First-principles data

* divanadium hydride (C222): r2SCAN a-axis length 3.075 Å, lattice constant b 4.353 Å, c-axis length 4.357 Å, ρ 5.860 g/cm3, average nearest-neighbour interatomic distance 1.777 Å
* ordered TiGe0.5Si1.5 (C222), uniaxial strain ε = +0.75% along [001]: PBE atomic volume 14.7 Å3/atom
* NiAuSi4 (P4/mmm), at 6 GPa: PBEsol atomic volume 14.7 Å3/atom
* Al2TaNbO8 (Cm): PET-MAD-S 1.6 (machine-learned potential) atomic volume 11.8 Å3/atom